Task: estimate the PBEsol+SOC result for the (101) surface of CeRuAsO [P4/nmm] (3.6 Å film).
Answer: net magnetic moment μ 0.00 Bohr magnetons per atom

Q: What does MACE-MPA-0 (machine-learned potential) give for Cs$_{2}$AlGaH$_{4}$ [Pm, no. 6]?
A: The enthalpy of mixing ΔH$_{mix}$ from the Cmcm end members CsAlH$_{2}$ and CsGaH$_{2}$ is -4.841 meV per atom.

Q: What does HSE give for a neutral As-on-Nb antisite in AsNbO4 [Pc] (24-atom cell)?
A: The calculated largest eigenvalue gap in the neighborhood of the Fermi level is 3.049 eV and the calculated E$_{gap}$ (HOMO-LUMO) is 3.049 eV.

Q: What does r²SCAN give for the TaRu$_{3}$(0001) surface [R-3m, no. 166] (21.9 Å thick film)?
A: The E$_{vac}$ − E$_{F}$ is 4.58 eV.

Q: What does HSE12 give for a nanosheet of ordered HfS$_{0.5}$Te$_{1.5}$ [C2/m, no. 12] (2-layer stack) (remark: doubtful)?
A: The conduction band minimum below the vacuum level is 4.66 eV.

Task: estimate the vdW-DF-cx result for a neutral vacancy on the Pd sublattice (VPd) (next to 8 Au and 4 Pd) in Pd$_{3}$Au$_{4}$Cu [C2/m, no. 12] (simulation box of 32 atoms) (remark: doubtful: the average over energy may be far from the value at the Fermi level itself, and can even change the other way).
Answer: density of electronic states g(E) within roughly 0.4 eV on either side of the Fermi level 0.483 states/eV per atom

Task: estimate the GGA-PBEsol result for CaPtO$_{3}$ [P6$_{3}$22, no. 182].
Answer: Voigt–Reuss–Hill shear modulus 45.48 GPa, E$_{Hill}$ 119.3 GPa, C$_{11}$ 131.7 GPa, C$_{12}$ 71.78 GPa, C$_{13}$ 68.29 GPa and C$_{33}$ 337.6 GPa

Q: What does PBEsol+U give for the AgZnVO$_{4}$(1 0 0) surface [I-4, no. 82] (10.1 Å thick film)?
A: The ionization potential (IP) is 6.73 eV.

Q: What does HISS give for the Ba$_{3}$ZnN$_{2}$O(1 1 0) surface [P4/mmm, no. 123] (11.5 Å thick film)?
A: The calculated E$_{gap}$ is 1.65 eV.

Q: What does GGA-PBEsol give for a Ni atom occupying a Cu lattice site (NiCu) in CaCuAs [P31m, no. 157] (1/9 substitution) (remark: doubtful)?
A: The total magnetization of the cell is 0.206 μ_B and the max. atomic spin moment m$_{s}$ is 0.101 μ_B.

Q: What does r2SCAN+rVV10 give for Fe substituting for Ni in K2PdNiH6 [P-3m1] (1 in 6) (remark: doubtful: it includes the strain energy of another functional's geometry)?
A: The energy of substitution is 1.00 eV.

Task: estimate the r2SCAN-L result for a Ta atom occupying a Pt lattice site (TaPt) in L12 PtCu$_{3}$ (1/8 substitution).
Answer: density of electronic states g(E) within roughly 0.4 eV on either side of the Fermi level 0.444 states/eV per atom